Computed values

hexagonal CaP (No. 189); r²SCAN (remark: signs depend on the cell's orientation); piezoelectric coefficient d11: -1.4 pC/N
LaZn3N3 (P63/mmc), at 300 K; r²SCAN; wavenumber below which vibrational modes carry 50% of the heat current: 79 cm-1; wavenumber below which vibrational modes carry 90% of the heat current: 175 cm-1
Mn2Al3 (P4132), Mn 2p core level, reference: ferromagnetic MnP, in space group 62; r²SCAN; Fermi-referenced E_B: 638.53 eV; core-level shift (CLS): -0.17 eV; initial-state CLS: -0.38 eV; final-state contribution to the core-level shift: 0.21 eV
hexagonal Be3ZnRbF9 (No. 188); r²SCAN; E_above_hull: 0.0 meV atom⁻¹; cohesion energy: 4.82 eV atom⁻¹; mass density: 3.10 g/cm³